Simulation summary

r²SCAN run on zirconium niobium vanadium germanide (ZrNbV2Ge2) [P4mm, tetragonal] finished: formation enthalpy = -0.64 eV atom⁻¹
r²SCAN run on barium copper oxide (Ba2CuO3) [Immm, orthorhombic] finished: formation enthalpy = -2.18 eV atom⁻¹
HSE run on Ga3AlN2Sb2 [Cm, monoclinic] finished: formation enthalpy = -0.26 eV atom⁻¹
GGA-PBEsol run on Zn2GeSiN4 [I-4, tetragonal] finished: formation enthalpy = -0.62 eV atom⁻¹
r²SCAN run on VRuIr2O8 [Immm] finished: formation enthalpy = -1.42 eV atom⁻¹
GGA-PBEsol run on intermetallic Ca2Ga3Zn [Cm, monoclinic] finished: formation enthalpy = -0.51 eV atom⁻¹
HSE run on intermetallic Nb2CrMn [Fm-3m, cubic] finished: formation enthalpy = 0.54 eV atom⁻¹
DFT-LDA run on calcium yttrium tin nitride (CaY2SnN) [P4/mmm, tetragonal] finished: formation enthalpy = -1.29 eV atom⁻¹